First-principles data

compound, system, theory, remark, result
"aminated monoclinic HfO2(001), with 3.8 bridging NH2 and 3.8 bridging OH per nm², then modified (added HF: 0.9 per nm²)", "recoil ejection of Hf(NH3) from the surface, kick along the outward normal to the group Hf(NH3) as a whole, which has 5 Hf-O and 1 Hf-F bonds to the surface and whose Hf lies 2.72 Å below the highest atom, 1.06 nm² cell at 0 K, one trajectory after a recoil of 19.27 eV, the departing fragment being the kicked atoms with any ligands that hung on them, less any that have broken away", r2SCAN molecular dynamics, "may be off, as the trajectory didn't conserve energy well", rise of the departing fragment (at 130.3 fs) 3.52 Å; rise of the departing fragment (at 161.8 fs) 4.01 Å; rise of the departing fragment (at 196.3 fs) 4.51 Å; rise of the departing fragment (at 241.3 fs) 5.01 Å; rise of the departing fragment (at 292.3 fs) 5.51 Å; rise of the departing fragment (at 347.8 fs) 6.01 Å
clean amorphous InGaZnO4 after replacing O with 2 F at 3.4 nm⁻², "recoil ejection of GaF from the surface, kick along the outward normal to the group GaF as a whole with ligands that it shared with its neighbours, which has 2 Ga-O, 2 Ga-F and 1 F-Zn bonds to the surface and whose Ga lies 1.52 Å below the highest atom, 1.16 nm² cell at 0 K, one trajectory after a recoil of 14.89 eV, the departing fragment being the kicked atoms with any ligands that hung on them, less any that have broken away", r2SCAN molecular dynamics, a learned potential made the glass, rise of the departing fragment (at 130.69 fs) 3.51 Å